2H-AlN, Si_{N}, charge 0, spin 1/2, about C1 symmetry, nucleus: Al with 3 N at 1.85 to 1.89 Å and 1 Si at 2.26 Å, 2.26 Å from the atom with the most spin
functional: r2SCAN on HSE06 geometries
quadrupole coupling eQVzz/h of ²⁷Al: 4.54 MHz
net spin on the atom (in its Voronoi cell): 0.106 electrons

reaction Ru(acac)3(g) + 57/4 O2(g) → Ru(s) + 9 CO2(g) + 6 CO(g) + 21/2 H2O(g), acac: acetylacetonate
functional: ωB97M(2) with measured sublimation enthalpies
remark: the same calculation in ωB97M-V missed its lab check
reaction enthalpy at 298 K: -57.44 eV

regular Si atom (as a self-trapping site) near the interface of monoclinic HfO2(001) on amorphous SiO2, 4-coordinated site (all O) in amorphous SiO2, 0.6 Å away from interface 1
functional: hybrid DFT (HSE06)
remark: one site in one model
net spin moment (charge state -2): 0.00 μB

surface decomposition of CH3CH2CH3* to CH3CH2CH2* + H* on the Si termination of TaSi2(10-12)
functional: optB88-vdW//rev-vdW-DF2
remark: not checked against measurements
reaction energy (each species adsorbed separately): -0.10 eV

clean (110) surface of molybdenum, GaCl3 adsorbed on a full inhibitor layer of (dimethylamino)trimethylsilane (bound by SiMe3(NMe2) → SiC5H14N* + ½ H2; 2.0 per nm²), A = 1.54 nm² per cell
functional: transition-state theory on rev-vdW-DF2//r2SCAN+rVV10
remark: not checked against measurements; with estimated vibrations
Arrhenius activation energy of molecular desorption (250 °C): 1.76 eV
log10 of the rate constant of molecular desorption in s⁻¹ (150 °C): -3.7
log10 of the rate constant of molecular desorption in s⁻¹ (250 °C): 0.3
log10 of the rate constant of molecular desorption in s⁻¹ (350 °C): 3.0

gaseous TiCl2(OEt)⁻, triplet, anion of: dichloro(ethoxo)titanium
functional: ωB97X-D3(BJ)
zero-point energy: 1.945 eV

aqueous cleavage of the Si-N bond of Si(SiH3)(NH2)2-NHSiH3 (a cluster model of silicon-rich nitride) by HF with H3O⁺, associative mechanism, 3 additional explicit waters, preformed etchant complex at 1 mol/L
functional: ωB97M-V/SMD//B3LYP-D4
remark: this method missed its lab check
electronic energy of the third intermediate relative to the separated reactants (adduct): -154.6 kJ/mol
electronic energy of the fourth transition state relative to the separated reactants (2 H transfers): -146.0 kJ/mol
electronic energy of the fourth intermediate relative to the separated reactants (adduct): -214.6 kJ/mol
electronic energy of the fifth transition state relative to the separated reactants (Si-N breaks): -190.7 kJ/mol
electronic energy of the product complex relative to the separated reactants: -210.9 kJ/mol

gas-phase dissociation Se(NMe2) → Se + NMe2
functional: r2SCAN-D4//ωB97X-D3(BJ)
remark: not checked against measurements
bond dissociation energy at 0 K: 2.46 eV